First-principles data

Formula  Space group  Method  States at the Fermi level [per eV per atom]
CaLa4Zn5  P4/mmm  r2SCAN  0.77
Ni2RhBi4  C2/m  r2SCAN  0.50
Sr2AgSn  P4/mmm  r2SCAN  0.44
Pt2AuAl  P4/mmm  r2SCAN  0.13
YRhGa  Pnma  r2SCAN  0.57
SrAu5Al2  Immm  r2SCAN  0.33
VRu3Ir  P21/m  r2SCAN  0.80
Sr3Pd3In8  C2/m  r2SCAN  0.40